Task: estimate the r²SCAN result for a neutral Ru antisite on the Na site in RuSr2NaO6 [P2_1/c] (40 atoms/cell).
Answer: total spin moment ms of the cell 11 μ_B and highest spin magnetic moment among all atomic sites 1.684 μ_B